* tetragonal NiPtAl2Si2 [P-4m2]: DFT-r2SCAN smallest eigenvalue of the plasma frequency tensor 5.28 eV, second-highest principal plasma energy divided by the highest 1, α_sol (flat surface) 38 %, light transmittance τv of a layer of thickness 10 nm under daylight illumination 65 %, negative of the ratio of the real to the imaginary part of the permittivity at 800 nm 2.34, reflectance (800 nm) 83 %
* rhombohedral MgCdInAsSe2 [R3m]: ensemble Monte Carlo (on r²SCAN's valleys corrected by HSE06) (remark: with imaginary phonons left out) relative decrease in electron velocity between the peak-velocity field and twice that field 32 %, electron vd,max 1.75 10⁷ cm/s, E-field to attain 90% of max. electron velocity 21 kV/cm, longitudinal electron mobility (∥ E, Monte Carlo) 750 cm2/V·s, field E_peak of maximum electron drift velocity 28 kV/cm, mean electron velocity over the first 50 nm of travel (E = 100 kV/cm) 3.80 10⁷ cm/s
* cubic Rb4Zn6Ga4SnBi12 [I-43m], nonmagnetic calculation: DFT-r2SCAN formation energy per atom -0.18 eV per atom
* orthorhombic Ba8CuZnGa2N8 [Pmmm]: optB86b-vdW D_calc 5.57 g/cm³, energy above the lowest-energy combination of other phases 48 meV/atom, density of states at the Fermi level 0.30 per eV per atom